Calculated properties

Q: What does optB88-vdW//rev-vdW-DF2 give for I(ads) on NbSi$_{2}$(10-12) (Si termination, Nb precoverage 16.9 nm⁻²) (in-plane cell area 1.53 nm²) (remark: the same calculation in rev-vdW-DF2 missed its lab check on clean surfaces; the surface itself rearranges; the layer rearranges into a lower form than its reference; the layer is metastable)?
A: The adsorption energy ΔE$_{ads}$ (exothermic negative) is -4.22 eV and the ΔΔE_ads vs. clean surface (positive = weaker binding) is -1.45 eV.

Q: What does r²SCAN on HSE06 geometries give for the magnesium-cadmium pair ($\mathrm{Mg_{Ga}}$–$\mathrm{Cd_{Ga}}$) in alpha-GaN (charge -1, spin 1/2, about Cs symmetry, nucleus: N with 3 Ga at 1.91 to 1.92 Å and 1 Mg at 2.05 Å, 3.11 Å from the atom with the most spin)?
A: The e²Qq/h (¹⁴N) is -1.52 MHz and the N↑ − N↓ in the atom's Voronoi cell is 0.063 electrons.

Task: estimate the r2SCAN meta-GGA result for a Si dangling bond (backed by two Si and one Ge, a centre of the Pb family) with added NH2 near the interface of SiO2 on Si0.75Ge0.25(001) strained to Si (0.9 Å into the Si0.75Ge0.25 from interface 1) (remark: one site in one model; this method missed its lab check).
Answer: nitrogen-hydrogen bond length, charge state 0 1.010 Å, harmonic N–H stretching wavenumber in charge state 0 3568 cm⁻¹, anharmonically corrected N-H stretching frequency, q = 0 3422 cm⁻¹, harmonic N-D stretching-mode wavenumber in the 0 charge state 2607 cm⁻¹ and anharmonic N-D stretch wavenumber at charge state 0 2529 cm⁻¹

Task: estimate the rev-vdW-DF2 result for RuCl2(CO)3 adsorbed on Ru/Si-terminated CsCl-type RuSi(110) precovered with 5.1 Cl per nm² (0.97 nm² cell) (remark: this method missed its lab check on clean surfaces; the surface itself rearranges; an adsorbed state may be short-lived).
Answer: adsorption energy ΔE$_{ads}$ (exothermic negative) -2.06 eV and ΔΔE_ads vs. clean surface (positive = weaker binding) 1.09 eV